Computed values

Crystal, System, Functional, Remark, Mean reaction energy per molecule [eV], Reaction energy of putting back the most weakly held molecule [eV]
"Mo native oxide, modeled as a-MoO3 with 4.1 OH/nm²", "full inhibitor layer of butylphosphonic acid (bound by BuPO3H2 + OH* → PC4H10O3* + H2O), 1.46 nm² cell, 3.4 molecules per nm²", HSE06-D3(BJ)//r2SCAN+rVV10, r2SCAN+rVV10 missed its lab check on layers' densities and losses; one patch of a glass that a learned potential made; sensitive to the site; some protons have moved, -0.79, -0.61
"W (110), bare", "full inhibitor layer of hexafluoroacetylacetone (enol) (bound by Hhfac → C5HO2F6* + ½ H2), 1.48 nm² cell, 2.0 molecules per nm²", RPBE//r2SCAN+rVV10, r2SCAN+rVV10 missed its lab check on layers' densities and losses, -1.43, -1.11